BaGeO2(SO4) in P2_1, #4 by r²SCAN -> ΔEf -2.2 eV per atom
NaLiCdSnS4 in Pc, #7 by r2SCAN+rVV10 -> ΔEf -1.0 eV per atom
LaNdMn2As2Te2 in Pmm2, #25 by r2SCAN+rVV10 -> ΔEf -1.2 eV per atom
La2AlWN5 in Imm2 by r²SCAN -> ΔEf -1.3 eV per atom
RbV2F6 in Imma, #74 by r²SCAN -> ΔEf -3.3 eV per atom
ZnGa2SiO6 in P2/m, #10 by r²SCAN -> ΔEf -2.3 eV per atom
AlF3 in I4132 by r²SCAN -> ΔEf -3.7 eV per atom [experiment: AlF3 (R-3c): formation enthalpy -1510.4 kJ/mol (single crystal, 298.15 K, fluorine combustion calorimetry)]
Ru2N2F3 in C2/c by r2SCAN+rVV10 -> ΔEf -1.1 eV per atom
Ti2Ga2N in P-3m1, #164 by r²SCAN -> ΔEf -1.0 eV per atom
TaCo in Pm-3m by r²SCAN -> ΔEf -0.2 eV per atom
Lu2Zn2O5 in P2_1/c, #14 by r²SCAN -> ΔEf -2.8 eV per atom
KVO3 in Pbcm by r²SCAN -> ΔEf -2.5 eV per atom [experiment: formation enthalpy -1170 kJ/mol (orthorhombic)]
Mg3MoN4 in P1, #1 by r²SCAN -> ΔEf -0.9 eV per atom
Ba4CoO4S in P3m1, #156 by r²SCAN -> ΔEf -2.3 eV per atom
LuMnF6 in I4/mmm, #139 by r2SCAN+U -> ΔEf -3.5 eV per atom
SnOS in P-1, #2 by r2SCAN+rVV10 -> ΔEf -1.1 eV per atom
BiSi2Se6 in P2_1/c, #14 by r2SCAN+rVV10 -> ΔEf -0.4 eV per atom
FeP3N6 in Pna2_1, #33 by r2SCAN+rVV10 -> ΔEf -0.4 eV per atom
SrAlO2F in P-42_1m, #113 by r²SCAN -> ΔEf -3.5 eV per atom
SrHf2CoP4 in P-6m2, #187 by r²SCAN -> ΔEf -1.0 eV per atom
NbMoSn2 in P2_1, #4 by r²SCAN -> ΔEf 0.1 eV per atom
BiMoO3 in P2_1/c, #14 by r2SCAN+rVV10 -> ΔEf -1.7 eV per atom
TiIrF5 in C2/c by r2SCAN+U -> ΔEf -2.4 eV per atom
CaAlC2 in P-1 by r2SCAN+rVV10 -> ΔEf -0.3 eV per atom
LaTiSbS6 in P21/m by r2SCAN+rVV10 -> ΔEf -1.2 eV per atom
chalcopyrite BeCN2 in I-42d by r²SCAN -> ΔEf -0.5 eV per atom
NbO2 in P2_1/c, #14, NM calculation by r²SCAN -> ΔEf -2.8 eV per atom [experiment: Nb2O4 (I41/a): formation enthalpy -387.8 kcal/mol, or -2.803 eV/atom (298 K)]
CaBe2N2 in I4/mcm, #140 by r²SCAN -> ΔEf -1.3 eV per atom
Be6P3N in P1 by r²SCAN -> ΔEf -0.5 eV per atom
RhV2O5 in P1, #1 by r2SCAN+U -> ΔEf -2.0 eV per atom
Y2GeTe4 in C2 by r2SCAN+rVV10 -> ΔEf -1.2 eV per atom
CoMoF7 in Imma, #74 by HSE06+D3 -> ΔEf -2.5 eV per atom